Computed values

## Mg2Al2Te2Se3 (space group P-3m1)
an optimally tuned hybrid (PBE-based, with a spin-orbit correction) results
theoretical optimally tuned hybrid-functional separation between the lowest direct gap and the fundamental gap: 0.52 eV